Calculated properties

At the DFT (PBEsol) level, the band of the O-H stretch of weakly hydrogen-bonded OH bonded to Si (the higher in wavenumber of 2 such; 3 modes per cell) at the reacting site after the step O-SiMe3* + [AlMe2(OiPr)]2 → O-Al2Me3(OiPr)2* + SiMe4 (earlier: SiMe3(NMe2) binds at O-H and loses NMe2 as HNMe2) on SiO<sub>2</sub>(101) (α-cristobalite, 4.9 single silanols/nm²) (1.6 nm² surface cell) (remark: not checked against measurements; the product may have lower forms) shows an I<sub>IR</sub> per cell (E ⊥ surface) of 74 km/mol. According to rev-vdW-DF2, the band of the bend of NH bonded to two Si (the highest in wavenumber of 3 such; one mode per cell) at the reacting site after the step N-H* + Si(nPr)Cl3 → N-Si(nPr)Cl2* + HCl on NH<sub>2</sub>/NH-terminated β-Si<sub>3</sub>N<sub>4</sub>(0001) (6.0 NH<sub>2</sub> nm⁻², 6.0 NH nm⁻²) (1.5 nm² surface cell) (remark: not checked against measurements; the product may have lower forms) has an I<sub>IR</sub> per cell (E ⊥ surface) of 82 km/mol. At the r2SCAN+rVV10 level, the band of the twist of SiH2 bonded to two Si (mixed with the rock of SiH3 bonded to Si; one mode per cell) at the reacting site after the step Si2H6(g) → Si2H5* + H* (at two neighbouring top atoms (bare Si and bare Si)) on otherwise hydrogen-terminated Si(111) surface (1.2 nm² surface cell) (remark: not checked against measurements; the product may have lower forms) shows an I<sub>IR</sub> per cell (E ⊥ surface) of 0.8 km/mol. According to r2SCAN+rVV10, the band of the C-H stretch of CH bonded to two C and Ir (the higher in wavenumber of 2 such; 4 modes per cell) at the reacting site before the step C5H5* + H* → CpH (earlier: CpH dissociates at a bond to H) on bare Ir(111) (1.0 nm² cell) (remark: not checked against measurements) has an I<sub>IR</sub> per cell (E ⊥ surface) of 0.9 km/mol. According to rev-vdW-DF2, the band of the antisymmetric deformation of CH3 bonded to Ga (2 modes per cell) at the reacting site after the step O-GaMe2* + H2O → O-GaMe(OH)* + CH4 (earlier: GaMe3 binds at O-H and loses Me as CH4) on amorphous InGaZnO<sub>4</sub> surface carrying 6.9 × 10¹⁴ OH/cm² (1.2 nm² surface cell) (remark: not checked against measurements; one small patch, and a learned potential made the glass; the product may have lower forms) has an I<sub>IR</sub> per cell (E ⊥ surface) of 0.2 km/mol.